DFT results

DFT (r2SCAN) predicts that Sc4Sb2PSe (P2/m, no. 10) has a Bader partial charge averaged over Sc sites of 1.62 e, a Bader partial charge averaged over Sb sites of -1.56 e, a Bader partial charge averaged over P sites of -1.89 e and a Bader partial charge averaged over Se sites of -1.47 e.
DFT (r2SCAN) gives La3Ni7Au2 (R-3m, no. 166) a Bader partial charge averaged over La sites of 1.32 e, a Bader partial charge averaged over Ni sites of -0.36 e and a Bader partial charge averaged over Au sites of -0.70 e.
r²SCAN+U gives Li2FeSnO4 (C2/c, no. 15) a Bader partial charge averaged over Li sites of 0.91 e, a Bader partial charge averaged over Fe sites of 1.41 e, a Bader partial charge averaged over Sn sites of 2.47 e and a Bader partial charge averaged over O sites of -1.43 e.
DFT (r2SCAN) predicts that Ta2Mo13 (P-1, no. 2) has a Bader partial charge averaged over Ta sites of 0.61 e and a Bader partial charge averaged over Mo sites of -0.09 e.
r²SCAN+rVV10 predicts that C13H9ClCu2N4 (P-1, no. 2) has a Bader partial charge averaged over Cu sites of 0.67 e, a Bader partial charge averaged over C sites of 0.22 e, a Bader partial charge averaged over N sites of -1.05 e, a Bader partial charge averaged over H sites of 0.08 e and a Bader partial charge averaged over Cl sites of -0.71 e.
DFT (r2SCAN) gives LaY3V4O16 (C222, no. 21) a Bader partial charge averaged over La sites of 2.24 e, a Bader partial charge averaged over Y sites of 2.32 e, a Bader partial charge averaged over V sites of 2.27 e and a Bader partial charge averaged over O sites of -1.14 e.
r²SCAN+rVV10 predicts that CsNBr (P-3m1, no. 164) has a Bader partial charge averaged over Cs sites of 0.85 e, a Bader partial charge averaged over N sites of -0.02 e and a Bader partial charge averaged over Br sites of -0.82 e.
DFT (r2SCAN) gives Pd2InSi (P21/c, no. 14) a Bader partial charge averaged over Pd sites of -0.65 e, a Bader partial charge averaged over In sites of 0.62 e and a Bader partial charge averaged over Si sites of 0.68 e.
DFT (r2SCAN) gives Ba2Pt4ZnSn3 (P-4m2, no. 115) a Bader partial charge averaged over Ba sites of 1.32 e, a Bader partial charge averaged over Pt sites of -1.16 e, a Bader partial charge averaged over Zn sites of 0.37 e and a Bader partial charge averaged over Sn sites of 0.54 e.
r²SCAN+rVV10 gives Cs4Ge(P2S6)2 (C2/c) a Bader partial charge averaged over Cs sites of 0.84 e, a Bader partial charge averaged over Ge sites of 1.40 e, a Bader partial charge averaged over P sites of 1.49 e and a Bader partial charge averaged over S sites of -0.89 e.
DFT (r2SCAN) predicts that SrPt2Al5 (Immm, no. 71) has a Bader partial charge averaged over Sr sites of 1.39 e, a Bader partial charge averaged over Pt sites of -4.25 e and a Bader partial charge averaged over Al sites of 1.42 e.
DFT (r2SCAN) predicts that CoIr2Al3 (P4/mmm) has a Bader partial charge averaged over Co sites of -1.75 e, a Bader partial charge averaged over Ir sites of -2.38 e and a Bader partial charge averaged over Al sites of 2.17 e.
r²SCAN+rVV10 gives RbKPdSe2 (Imm2, no. 44) a Bader partial charge averaged over Rb sites of 0.77 e, a Bader partial charge averaged over K sites of 0.80 e, a Bader partial charge averaged over Pd sites of 0.05 e and a Bader partial charge averaged over Se sites of -0.80 e.
DFT (r2SCAN) gives IrB (P63/mmc) a Bader partial charge averaged over Ir sites of -0.19 e and a Bader partial charge averaged over B sites of 0.19 e.
r²SCAN+rVV10 gives CsScP2Se7 (C2, no. 5) a Bader partial charge averaged over Cs sites of 0.84 e, a Bader partial charge averaged over Sc sites of 1.79 e, a Bader partial charge averaged over P sites of 0.53 e and a Bader partial charge averaged over Se sites of -0.53 e.
DFT (r2SCAN) gives CsYTe3O8 (R-3) a Bader partial charge averaged over Cs sites of 0.89 e, a Bader partial charge averaged over Y sites of 2.33 e, a Bader partial charge averaged over Te sites of 2.35 e and a Bader partial charge averaged over O sites of -1.29 e.